First-principles data

compound & symmetry & case & method & result \\
\hline
rhombohedral KNa$_{2}$YCl$_{6}$ (potassium sodium yttrium chloride) & R3, rhombohedral & - & DFT (r2SCAN) & V/N 27.9 Å³ per atom \\
monoclinic KRuO$_{3}$ (potassium ruthenium oxide) & P2$_{1}$/c, monoclinic & (001) biaxial strain, ε$_{∥}$ = +1%, ε$_{⊥}$ = 0 & DFT (PBEsol) & average of the two in-plane principal stresses (tension taken as positive) 0.662 GPa \\
tetragonal Ce$_{2}$Pt$_{4}$ZnSn$_{3}$ intermetallic & P$\bar{4}$m2, tetragonal & - & DFT (r2SCAN) & electronic density of states near the Fermi level (within about 0.2 eV) 0.597 states/eV per atom; electron spin polarization in an energy window around E$_{F}$ 12.14 %; maximum site-projected spin moment 0.953 μ_B \\
monoclinic Ta$_{5}$Cr$_{2}$ intermetallic & C2/m, monoclinic & - & MACE-MPA-0 (machine-learned potential) & G$_{Hill}$ 78.31 GPa; Young's modulus (Voigt–Reuss–Hill average) 211.1 GPa; Voigt-Reuss-Hill Poisson ratio ν$_{VRH}$ 0.348; polycrystalline longitudinal sound velocity 4.779 km s⁻¹; isotropic aggregate V$_{S}$ 2.307 km s⁻¹; Debye temperature (elastic) 304.7 K \\